| formula | space group | case | functional | remark | isotropic hyperfine parameter a for ¹¹B [MHz] | dipolar hyperfine coupling T of ¹¹B (A∥ = a_iso + 2T) [MHz] |
|---|---|---|---|---|---|---|
| h-boron nitride | P6_3/mmc, no. 194 | N-vacancy pair (NB–VB), at the measured lattice, charge +1, spin 1, about C2v symmetry, nucleus: B with 3 N at 1.47 to 1.48 Å, 2.46 Å from the atom with the most spin | r2SCAN on HSE06 geometries | in a test radical the isotropic part was over 25% off the all-electron value | 0.61 | 1.67 |